Computed values

With r2SCAN on HSE06 geometries, we obtain for the (Ti_Al–H_i) defect complex in wurtzite aluminum nitride (space group P63mc, no. 186) (charge -1, spin 1/2, about Cs symmetry, nucleus: Al with 4 N at 1.85 to 1.91 Å, 3.25 Å from the atom with the most spin, mean of 2 alike) (remark: the isotropic part lacks core polarization) an a_iso(²⁷Al) of 3.48 MHz and a ²⁷Al anisotropic hyperfine constant b (A∥ = a + 2b) of 0.53 MHz.